Compound  Symmetry  System  Theory  Remark  Result
ordered YAgSe0.75S0.25Te  Pm  +3.6% shear, axes [001] and [010]  HSE06 hybrid DFT  -  calculated energy band gap 2.21 eV
BaCuLuS2Se  Cmcm  in the BaLaCuS2Se lattice  vdW-DF2  -  average electron effective mass 0.60 m_e
BInN2  P3m1  -  r2SCAN meta-GGA  -  V/N 10.5 Å³/atom
C4H3BrN2  P21/c  -  HSE06+D3(BJ)  without LO-TO splitting  maximum zone-center phonon frequency (no LO-TO splitting) 3198 cm-1
MoNbW5  Fmm2  -  optB88-vdW  -  electronic DOS in a window of about ±0.2 eV centered on the Fermi energy 0.441 states/eV per atom
Cd2GeSe4  Ama2  -  PBEsol+D3(BJ)  -  calculated energy band gap 0.00 eV
C4H10N4S2  P-1  pressure: 4 GPa  rev-vdW-DF2  doubtful  average electron effective mass 2.05 m_e
ScPb2TaO6  I4/m  -  DFT (PBEsol)  -  calculated direct gap Eg,dir 2.352 eV
ScBiS3  P-1  -  SevenNet-l3i5 (machine-learned potential)  -  V/N 25.8 Å³/atom
Al2Ga2Lu  I4/mmm  under biaxial strain of +1% in the (001) plane  DFT (PBEsol)  -  calculated energy band gap 0.00 eV
Hg2Mg4STe5  P3m1  -  r2SCAN meta-GGA  -  V/N 25.9 Å³/atom
Co3GeZn2  P-3m1  -  PET-OMat-S (machine-learned potential)  -  ΔEf -0.13 eV per atom
Co3Mn2Ni2Pt  Pmm2  -  r2SCAN meta-GGA  -  aggregate compressional wave velocity VP 5.132 km s⁻¹; transverse acoustic velocity vT in polycrystalline form 2.507 km s⁻¹; Debye temperature from elastic wave velocities 364.7 K
MgZrAg  P4/nmm  -  r2SCAN meta-GGA  -  ΔEf -0.14 eV per atom
AuFe4Mo  F-43m  under biaxial strain of -1% in the (001) plane  EAM (force field)  -  energy relative to the unstrained structure 2.435 meV/atom; average in-plane stress (tensile positive) -2.987 GPa
ordered Ta0.5Nb0.5CoSi2  P-4m2  -  RPA@r2SCAN  -  ΔEf -0.20 eV per atom